First-principles data

HSE06 run on C13H11NO3S [P-1] finished: calculated minimum direct band gap = 4.57 eV, calculated fundamental gap including spin–orbit effects = 4.53 eV
r2SCAN run on Na3CeMn2Se6 [C2/m] finished: magnetic moment per atom = 0.75 μ_B/atom
r2SCAN+U run on Na5Cr(PO4)2F2 [P-3] finished: depth of the opposite-spin VBM below the overall VBM = 0.65 eV, onset of opposite-spin states above the bottom of the conduction band = 0.74 eV
r2SCAN run on YCoB2 [Pnma] finished: mean Bader charge on yttrium atoms = 1.63 e, mean Bader charge on cobalt atoms = -0.15 e, mean Bader charge on boron atoms = -0.74 e